r²SCAN run on amorphous In-Ga-Zn oxide (In:Ga:Zn = 1:1:4), O atom (bonded to 2 In and 2 Zn; to 2 In and 1 Zn without the defect; 3.46 Å from the defect) at an O vacancy with one H 3.8 Å away (charge -1; as H on metal; the missing O was bonded to 1 In, 1 Ga and 2 Zn; the metals nearest to the vacant site are Zn at 1.6 Å, In at 1.6 Å, Zn at 2.1 Å, Zn at 2.4 Å and Ga at 2.9 Å) (remark: not checked against measurements; a learned potential made the glass; it may ionize in a larger cell; metals trap two of the electrons, and in HSE06 such forms are almost never as stable as charge +1; without the cell's charged background, about 0.2 eV higher per unit of positive charge; with the core hole its sign may differ) finished: initial-state oxygen 1s core-electron binding energy minus its mean value in the film without defects = -0.46 eV, O 1s binding energy shift in the initial-state approximation, relative to the same atom without the defect = 0.27 eV